DFT results

Calculations on an Ir-on-Ta substitution (IrTa) in trigonal Ba3O9SrTa2 (P-3m1) (1-in-4 replacement) with TASK yield a net spin moment of the cell of 2.014 μB and a largest spin moment on one atom of 1.212 μB.

Calculations on Ba substituting for Sr in SrBi2O6 (P-31m) (1 in 6) with GAM (remark: doubtful: it includes the strain energy of another functional's geometry) yield a substitution energy of -0.04 eV.

Calculations on a P-on-S substitution (PS) (site 4 of 6) in trigonal S6Se2Sn3Zr (P3m1) (1-in-18 replacement) with LDA yield a net spin moment of the cell of 0.998 μB and a largest spin moment on one atom of 0.230 μB.

Calculations on a neutral Pt monovacancy (VPt) (12-fold site) in monoclinic B2Ca3PdPt6 (C2/m) (36-site supercell) with HSE06 yield a density of states within about 0.4 eV of the Fermi level of 0.198 states/eV per atom.